DFT results

r2SCAN+rVV10 run on hydroxylated (0001) surface of wurtzite ZnO with 5.6 bridging OH groups per nm², surface Zn atom (bonded to 3 O, and to Cl of the adsorbate; 1.3 Å below the adsorbate-free surface's top heavy atom) beside intact adsorbed AlCl3, at a coverage of 0.92/nm² (remark: the slab has an unscreened polarization field; partly dissociated, with a bond stretched by over 18%; at best metastable, as a reacted form is lower; a bond of the surface opens) finished: shortest bond length Zn-O = 1.95 Å, longest bond length Zn-O = 1.99 Å, bond length Zn-Cl (to the adsorbate) = 2.30 Å